compound, space group, functional, result
Rh3CeB, Pm-3m, r²SCAN, on-site magnetic moment m_Ce 0.30 Bohr magnetons; on-site magnetic moment m_Rh -0.05 Bohr magnetons
PaGdRa2O6, Fm-3m, r²SCAN, on-site magnetic moment m_Gd 6.84 Bohr magnetons
IrFeS4, P2_1/c, r²SCAN, on-site magnetic moment m_Fe 0.34 Bohr magnetons
NpBr3F, Ima2, r2SCAN+rVV10, on-site magnetic moment m_Np 2.46 Bohr magnetons